First-principles data

ωB97X-D3(BJ) run on the transition state of the gas-phase ligand exchange ReF6 + Zn(C2H5)2 → Re(C2H5)F5 + Zn(C2H5)F, doublet path finished: length of the breaking Re–F bond = 1.85 Å, Mayer bond order of the breaking Re–F bond = 0.98, length of the breaking Zn–C bond = 1.99 Å, Mayer bond order of the breaking Zn–C bond = 0.82, r_Re–C (forming bond) = 3.09 Å, Mayer bond order between the bond-forming Re and C atoms = 0.22